Calculated properties

- monoclinic indium monoselenide (C2/m), uniaxial strain ε = -3% along [001]: HSE06+D3 lowest optical phonon at the zone centre (negative if imaginary) 65.83 cm⁻¹
- Nb3In (P4/mmm): r2SCAN resistivity from phonons at 300 K (in the basal plane) 24.90 μΩ cm, resistivity from phonons at 300 K (along c) 45.88 μΩ cm, electron-phonon coupling constant λ 0.375, electrons' mean free path at 300 K 5.785 nm
- tetragonal VRbSe$_2$ (I-4m2): HSE06 largest spin moment on one atom 1.962 μB
- HfZr2Co3Zn3In3 (Imm2), +1.5% biaxial strain in the (001) plane, other dimensions held: PBEsol energy relative to the unstrained cell 6.222 meV/atom, mean in-plane stress, positive in tension 4.056 GPa
- orthorhombic AlInBP$_3$ (Pmn2$_1$): PBEsol mean electron effective mass 0.36 electron masses
- wurtzite cadmium selenide (P6$_3$mc), (10-10)-plane biaxial strain: +1%: PBEsol energy relative to the unstrained cell 1.214 meV/atom, mean in-plane stress, positive in tension 0.694 GPa
- AgAl5 (Pmmm): PBEsol (remark: without LO-TO splitting) highest zone-center phonon frequency 315 cm⁻¹
- rhombohedral ordered In$_{0.4}$Al$_{0.6}$As$_{0.6}$P$_{0.4}$ (R3m): MS-B86bl calculated smallest direct gap 1.645 eV